First-principles data

With binary-encounter-Bethe (BEB) theory on G0W0 levels//ωB97X-D3(BJ), we obtain for gaseous NF3 (name: nitrogen trifluoride) (remark: this method missed its lab check) a maximum total electron-impact ionization cross section of 5.18 Å².